Q: What does r2SCAN give for Mn substituting for Al at the Σ5 (310)[001] symmetric tilt grain boundary in CsCl-type RuAl (1.18 solute atoms per nm²) (remark: not checked against measurements; the functionals disagree on the sign)?
A: The segregation energy from the same sort of site in bulk RuAl (negative if bound) (most stable site) is -0.17 eV.